r²SCAN run on MnFeB3 (Cmcm), (151) surface finished: electron work function = 4.64 eV
r²SCAN+U run on Ag3NiF6 (P21/c) finished: max. atomic moment = 1.68 μB, saturation magnetic polarisation Js = 0.09 T, magnetic energy difference ΔE = E_other − EFM (lowest-energy other order) = 2 meV per magnetic atom